First-principles data

ZnHg$_3$Se$_4$ in Amm2; PBEsol; frequency of the highest optical mode at Γ in the computed cell 196.6 cm⁻¹; ΔE$_{mix}$ vs. P42/mnm HgSe and P42/mnm ZnSe 17.92 meV/atom
beta-Y$_2$Si$_2$O$_7$, (100) in-plane biaxial strain of +1.5%; r2SCAN+D3(BJ); strain energy per atom 3.597 meV/atom; ⟨σ$_∥$⟩ (tension positive) 2.972 GPa